- fcc Pt(110)/trigonal Si₃N₄(101̄0) Schottky contact: r2SCAN+rVV10 with HSE06 band edges (remark: this method failed a lab check: a barrier's change between two metals on one substrate) Schottky barrier height for electrons 4.42 eV, Schottky barrier height for holes 1.72 eV
- C49 ZrSi₂(001)/zircon-type ZrSiO₄(110) Schottky contact: r2SCAN+rVV10 with HSE06 band edges (remark: this method failed a lab check: a barrier's change between two metals on one substrate) Schottky barrier height for electrons 1.38 eV, Schottky barrier height for holes 5.10 eV
- C2/m TaAs2(100) on Pnma GeSe(100): r2SCAN+rVV10 with HSE06 band edges (remark: this method failed a lab check: a barrier's change between two metals on one substrate) Schottky barrier height for electrons 0.542 eV, Schottky barrier height for holes 0.790 eV
- ZrSi₂ deposited on GaAs(110): r2SCAN with HSE06 band edges (remark: this method failed a lab check: a barrier's change between two contacts on one III–V crystal; this method failed a lab check: a barrier's change between two nitrides or other such compounds on Si or Ge) Schottky barrier height for electrons 0.648 eV, Schottky barrier height for holes 0.577 eV